First-principles data

| Compound | Case | Method | Remark | Favoured charge state q at E$_F$ = E$_{VBM}$ of β-Ga$_2$O$_3$ [e] | Preferred charge state for Fermi level at CBM (β-Ga$_2$O$_3$) [e] |
|---|---|---|---|---|---|
| Al on Ga's site near the interface of amorphous SiO2 on β-Ga2O3(-201) | site 2.5 Å deep in the β-Ga$_2$O$_3$ layer from interface 1 | HSE | one site in one model; shallow levels aren't counted; includes a wider rearrangement of the stack | 2 | 0.00 |
| V_O–2H complex near the a-Al$_2$O$_3$/β-Ga$_2$O$_3$($\bar{2}$01) interface | 3.1 angstroms inside the Al$_2$O$_3$ (amorphous) from interface 1 | r²SCAN | one site in one model; shallow levels aren't counted; the passivant doesn't stay bonded at the defect; its depth differs with its charge | 4 | 2 |